DFT results

RPBE on rescaled rev-vdW-DF2 geometries run on Si-terminated ZrSi2(021) with one Zr atom 4.3 Å below the surface replaced by Rh, in the c < a < b setting (remark: the same calculation in rev-vdW-DF2 missed its lab check on pure metals) finished: E_f(Rh_Zr) with respect to solid Rh and Zr = 2.43 eV, segregation energy relative to the equivalent site 4.6 Å below the surface (negative if this site is favored) = 0.17 eV
r²SCAN+rVV10 run on shorted capacitor of wurtzite Al0.67Sc0.33N (0001) on Ti-ended TiN(111) and under W(110), 8 cation planes thick, ordered alloy with zigzag chains of the rarer cation, rock-salt TiN and bcc W strained to fit the film, abrupt single-domain model, polarized toward the top interface (remark: the same calculation in HSE06 missed its lab check; the bottom electrode is strained by up to 5.6%) finished: electron barrier Φe at the interface with negative bound polarization charge = 0.69 eV, φBn at the interface where P points from the film into the electrode = 1.51 eV, hole SBH at the interface on the tail side of the polarization vector = 2.68 eV, Schottky barrier for holes ΦBp (P toward the contact) = 1.86 eV
HSE06 run on ordered Hf0.5Zr0.5O2 (Pc, no. 7), complex of magnesium incorporated on the hafnium sublattice and tungsten incorporated on the hafnium sublattice (Mg_Hf–W_Hf), polar orthorhombic phase, Hf and Zr in alternate (001) planes, charge +1, spin 1/2, about C1 symmetry, nucleus: O with 2 Zr at 2.04 to 2.12 Å and 1 Hf at 2.16 Å, 2.8 Å from the atom with the most spin finished: ¹⁷O Fermi contact term = -5.36 MHz, anisotropic ¹⁷O hyperfine coupling constant b (A∥ = a + 2b) = -4.39 MHz, e²qQ/h for ¹⁷O = 2.13 MHz, EFG asymmetry parameter η = 0.81, Voronoi atomic spin population ρ = 0.023 electrons, site-projected net spin of s character (PAW sphere) = 0.001 electrons
RPBE on r²SCAN geometries run on rearranged amorphous Si3N4 with F and NH, one impact of a neutral 25 eV Cl atom, normal incidence aimed 1.77 Å from H and 1.30 Å from N, the first 0.7 Å above the top and the second at the top, slab at 0 K (remark: not checked against measurements; a longer run might end differently; one trajectory, not a mean; a learned potential made the glass) finished: lasting energy change of the relaxed slab holding the Cl and whatever left it, at rest, relative to the untouched slab and the free projectile = -0.58 eV
PBE0-D3(BJ)/SMD//B3LYP-D4 run on wet-etch step in which aqueous HF2⁻ breaks the Ta-O bond of the Ta2O5 cluster model TaO(OH)2-OTaO(OH)2, 3 additional explicit water molecules, 1 M etchant, alternative to the lowest pathway found, incoming group binds to the metal first (remark: this method missed its lab check; the metal has fewer neighbors than in many solids, so may react far more easily than its film; the metal may hold too few waters; ωB97M-V's barriers on metals are below measured ones; forms with a further bridge, which can be much lower, were left out) finished: Gibbs free energy of activation ΔG‡ at 25 °C for the greatest climb from the reactants or any previously reached minimum = 60.0 kJ mol⁻¹
B2GP-PLYP-D3(BJ)//ωB97X-D3(BJ) run on ion-pair dissociation of gaseous TiCl4(thf) by electron impact into TiCl3(thf)⁺ and Cl⁻, thf: tetrahydrofuran (remark: not checked against measurements) finished: thermochemical onset at 0 K = 6.51 eV
RPBE//rev-vdW-DF2 run on N* on Mo(110) with 2.9 pre-adsorbed (CH3)3CN* per nm², surface cell area 1.75 nm² (remark: the same calculation in rev-vdW-DF2 missed its lab check on clean surfaces; the clean surface's cell may differ in width) finished: change in E_ads with respect to the pristine surface (positive = less strongly bound) = 0.04 eV
HSE06 (relaxed in HSE06) run on substitutional fluorine impurity (F_O) in an amorphous oxide of Ga and Zn in the atomic ratio 1:2, O site, d(O–Zn) = 1.95, 1.97, 2.00, 2.02 Å in the pristine structure (remark: a learned potential made the glass; not checked against measurements; one site in one model; includes a lasting rearrangement of the glass) finished: reaction energy ΔE for V_O (charge 0) + ½F2 → filled site (charge +1) with EF at the conduction band minimum (negative if favourable) = -4.95 eV, reaction energy ΔE for V_O (charge +2) + ½F2 → filled site (charge +1) with EF at the conduction band minimum (negative if favourable) = -5.47 eV
r2SCAN run on NbAl3 (I4/mmm, no. 139), B_i migration (remark: not checked against measurements) finished: activation energy for migration in the (001) plane neglecting zero-point energy = 2.33 eV, energy barrier to diffusion parallel to the (001) plane including zero-point vibrational energy = 2.27 eV
rev-vdW-DF2 run on elementary step BH3* → BH2* + H* on the Ru(0001) surface precovered by 3.1 Me-amd nm⁻², 1.59 nm² cell, Me-amd: N,N'-dimethylacetamidinate (remark: this method missed its lab check on clean surfaces' barriers) finished: Ea from the adsorbed reactant = 0.19 eV, reverse activation barrier from the separately adsorbed products = 0.16 eV
r²SCAN+rVV10 with HSE06 band edges + a hydrogenic model with r²SCAN's band mass run on α-As2Te3 (C2/m), Cd on As's site, on the 4i site with 6 Te neighbours at a mean 2.87 Å (remark: spin-orbit coupling matters here, and is left out; this method missed its lab check) finished: acceptor level (0/-1) above Ev = 0.00 eV, acceptor level (0/-1) below Ec = 0.76 eV
r2SCAN run on α-quartz SiO2, complex of aluminum incorporated on the silicon sublattice and potassium in an interstitial position (Al_Si–K_i), charge 0, atom: O with 1 Si at 1.58 Å, 1 Al at 1.76 Å and 1 K at 2.38 Å, 1.8 Å from the defect finished: net Bader charge on O in the ground state = -1.62 e, defect-induced change in the Bader charge on oxygen = 0.00 e
transition-state theory on PBEsol with r²SCAN+rVV10's prefactor run on isolated Sn adatom at a close-packed step edge of Ag(100) (remark: the same calculation in r2SCAN+rVV10 missed its lab check on barriers) finished: hopping rate per path along the step edge, at its foot, at 25 °C = 5e+06 s⁻¹, hopping rate per path along the step edge, at its foot, at 100 °C = 6.8e+07 s⁻¹, hopping rate per path along the step edge, at its foot, at 250 °C = 1.3e+09 s⁻¹, hopping rate per path along the step edge, at its foot, at 400 °C = 7e+09 s⁻¹
HISS run on monoclinic HfO2 (P21/c), In on Hf's site next to interstitial H, net spin 1 μB at charge -1 and 0 μB at charge -2, in a metastable form at charge -2 (remark: one charge is never the lowest (negative U); a lower electronic state was found; the pair isn't bound at some charges; such barriers missed their lab check, and real ones can be far lower) finished: classical electron capture barrier at charge -1 from the configuration coordinate diagram = 0.19 eV, Marcus barrier for electron capture in charge state -1 = 0.19 eV
optB88-vdW//rev-vdW-DF2 run on dissociation of adsorbed SiH2I2 into adsorbed SiH2I and I on the F-covered, Si-terminated NbSi2(10-12) surface (16.3 F nm⁻²), surface cell area 1.53 nm² (remark: not checked against measurements; the surface itself rearranges; it may split as it lands; the layer rearranges into a higher form than its reference, and a lower one may exist; an adsorbed state may be short-lived; the layer has a lower arrangement that the search missed; may include a further rebuilding of the surface) finished: reaction energy with each species adsorbed separately = 0.81 eV
PBE0-D3(BJ)/SMD//B3LYP-D4 run on the aqueous cleavage of the B-F bond of [BF3-F]⁻ by water (helped by HF), 3 further explicit waters, etchant at 1 mol/L, direct path with no adduct (remark: this method missed its lab check) finished: Gibbs free energy of activation ΔG‡ at 25 °C for the greatest climb from the reactants or any previously reached minimum = 146.6 kJ mol⁻¹, log10 k (Eyring, per bond, k in s⁻¹, 25 °C, 1 M etchant) = -12.9